DFT results

* In7Sn3 (P63mc), Cd substituting for In (6-fold site), 1 in 28: PET-OMat-S (machine-learned potential) energy of substitution 0.0 eV
* PrRuSi (P4/nmm), Zr substituting for Pr, 1 in 8: GGA-PBEsol energy of substitution 0.2 eV
* 3R-molybdenum(IV) sulfide (R3m), antimony-for-sulfur substitution (site 2 of 2), 1 in 32: vdW-DF (remark: doubtful: it includes the strain energy of another functional's geometry) energy of substitution 2.7 eV
* Ti4C2SSe (P-6m2), fluorine-for-sulfur substitution, 1 in 4: r²SCAN energy of substitution -0.8 eV